DFT results

1. In<sub>3</sub>CuSe<sub>5</sub> [No. 1]: r²SCAN+rVV10 and r²SCAN (remark: signs depend on the cell's orientation) piezoelectric charge constant (d<sub>21</sub>) -0.4 pC/N, piezoelectric charge constant (d<sub>22</sub>) 0.2 pC/N, piezoelectric charge constant (d<sub>23</sub>) 1.8 pC/N, piezoelectric charge constant (d<sub>24</sub>) 1.1 pC/N, piezoelectric charge constant (d<sub>25</sub>) 4.0 pC/N, piezoelectric charge constant (d<sub>26</sub>) 5.9 pC/N
2. Ge<sub>2</sub>SbSe<sub>3</sub> [No. 11], at a temperature of 300 K: r²SCAN+rVV10 median heat-carrier speed in the least thermally conductive direction 1.1 km s⁻¹, median phonon scattering time for heat-carrying modes in the direction of poorest heat conduction 19 ps
3. SrP [P-62m]: DFT-r2SCAN Kurtz–Perry effective second-harmonic generation coefficient d<sub>KP</sub> 2.38 pm/V, largest nonlinear optical coefficient d with fundamental and second harmonic polarised in the same direction 3.45 pm/V, Miller's ratio 0.013 pm/V
4. Au<sub>2</sub>BaSiS<sub>4</sub> [No. 23], electrons: r²SCAN with spin–orbit coupling S at carrier concentration 1e+18 cm⁻³ and T = 600 K -448 μV K⁻¹, S at carrier concentration 1e+19 cm⁻³ and T = 600 K -255 μV K⁻¹, S at carrier concentration 1e+20 cm⁻³ and T = 600 K -96 μV K⁻¹
5. FrCmCl<sub>4</sub> [No. 2], at a temperature of 300 K: r²SCAN+rVV10 lattice contribution to the thermal conductivity along a within one grain of size 100 nm 0.43 W/mK, b-axis κ<sub>ph</sub> within one 100 nm crystallite 0.56 W/mK, c-axis κ<sub>ph</sub> within one 100 nm crystallite 0.46 W/mK
6. HfNb3(PO4)6 [R3]: DFT-r2SCAN (remark: has imaginary modes; may be too low, without LO-TO splitting) largest phonon frequency in the Brillouin zone 1258 cm-1
7. RuBiSe [No. 14]: DFT-r2SCAN largest phonon frequency in the Brillouin zone 287 cm-1, maximum longitudinal phonon frequency at the Gamma point 287 cm-1, mean vibrational frequency 164 cm-1, Θ<sub>D</sub> from the first moment of the phonon DOS 314 K, largest frequency gap in the phonon band structure 7 cm-1, energy of zero-point lattice vibrations 30.5 meV/atom
8. Ca3Fe2N4 [Imm2]: r²SCAN and HSE06 (remark: signs depend on the cell's orientation) piezoelectric constant e<sub>15</sub> 0.27 C/m2, piezoelectric constant e<sub>24</sub> -0.24 C/m2, piezoelectric constant e<sub>31</sub> 0.63 C/m2, piezoelectric constant e<sub>32</sub> -1.09 C/m2, piezoelectric constant e<sub>33</sub> 0.23 C/m2
9. ZnCsBP<sub>2</sub>O<sub>8</sub> [No. 2]: DFT-r2SCAN root-mean-square displacement of cesium atoms along a at 298 K 0.153 Å, rms displacement of Cs along the b axis at 298 K 0.155 Å, Cs c-axis RMS displacement at 298 K 0.170 Å, root-mean-square displacement of zinc atoms along a at 298 K 0.108 Å, rms displacement of Zn along the b axis at 298 K 0.105 Å, Zn c-axis RMS displacement at 298 K 0.099 Å
10. chromium titanium aluminium carbide [No. 194]: DFT-r2SCAN largest phonon frequency in the Brillouin zone 705 cm-1, mean vibrational frequency 390 cm-1, Θ<sub>D</sub> from the first moment of the phonon DOS 748 K, largest frequency gap in the phonon band structure 149 cm-1, energy of zero-point lattice vibrations 72.5 meV/atom, specific heat c<sub>v</sub> at 298 K 0.545 J/g·K
11. TiAgTeO<sub>6</sub> [No. 15]: DFT-r2SCAN mean phonon frequency ⟨ω⟩ for Ag atoms 133 cm-1, mean phonon frequency ⟨ω⟩ for Ti atoms 297 cm-1, mean phonon frequency ⟨ω⟩ for Te atoms 238 cm-1, mean phonon frequency ⟨ω⟩ for O atoms 455 cm-1
12. diarsenic triselenide [No. 12], holes: r²SCAN with spin–orbit coupling (remark: The undoped crystal's own electrons and holes change the coefficient by 10 μV/K or more up to 10¹⁸ per cm³ at 600 K and up to 10¹⁹ at 900 K, and the second set's often at heavier doping and lower temperature too. Those values, of which some even have their sign reversed, hang on the gap, and on giving electrons and holes the same relaxation time. r2SCAN usually makes a gap too narrow. HSE06 gives these bands a gap of 1.03 eV) S at carrier concentration 1e+18 cm⁻³ and T = 600 K 651 μV K⁻¹, S at carrier concentration 1e+19 cm⁻³ and T = 600 K 495 μV K⁻¹, S at carrier concentration 1e+20 cm⁻³ and T = 600 K 298 μV K⁻¹, S at carrier concentration 1e+21 cm⁻³ and T = 600 K 110 μV K⁻¹
13. ZnBiO<sub>3</sub> [No. 146]: HSE06 with spin–orbit coupling equilibrium electron-hole pair density of the undoped crystal at 900 K 3.9e+16 cm^-3
14. UTiNb2O10 [Fddd], at 300 K: DFT-r2SCAN ω at 50% κ<sub>ph</sub> accumulation 62 cm-1, ω at 90% κ<sub>ph</sub> accumulation 336 cm-1
15. neptunium(III) iodide [No. 63]: r²SCAN+rVV10 vibrational free energy at 50 K 13 meV/atom, vibrational free energy at 100 K 4 meV/atom, vibrational free energy at 200 K -31 meV/atom, vibrational free energy at 298 K -77 meV/atom, vibrational free energy at 600 K -264 meV/atom, vibrational free energy at 1000 K -573 meV/atom
16. C-type neodymium sesquioxide: DFT-r2SCAN mean Nd on-site force constant 223 N/m, mean O on-site force constant 141 N/m